Computed values

| formula | case | theory | Zn–C separation for the bond that undergoes scission in the reaction [Å] | Mayer bond order (MBO) of the Zn–C bond cleaved during the reaction | H–O separation for the bond that undergoes scission in the reaction [Å] | Mayer bond order (MBO) of the H–O bond cleaved during the reaction | d(Zn–O) for the bond formed by the reaction [Å] | Zn-O Mayer bond order (bond formed by the reaction) |
|---|---|---|---|---|---|---|---|---|
| the reactant complex of the gas-phase protolysis Zn(C2H5)(OH) + H2O → Zn(OH)2 + C2H6 | singlet | ωB97X-D3(BJ) | 1.95 | 1.04 | 0.96 | 0.98 | 2.31 | 0.21 |